Simulation summary

formula  case  method  remark  shortest Ru-Ru bond distance [Å]  longest Ru-Ru bond distance [Å]  r(Ru_surf–Pt_ads) [Å]
bare (0001)-oriented ruthenium surface  surface Ru atom (bonded to 9 Ru, and to Pt of the adsorbate; level with the adsorbate-free surface's top heavy atom; one of 3 alike) beside intact adsorbed Pt(MeCp)Me3, at a coverage of 0.99/nm²  r2SCAN+rVV10  partly dissociated, with a bond stretched by over 18%; at best metastable, as a reacted form is lower  2.57  2.73  2.71